Calculated properties

DFT-PBEsol gives La2FeTiO6 [Fm-3m] a magnetization M of 0.4 μB per atom.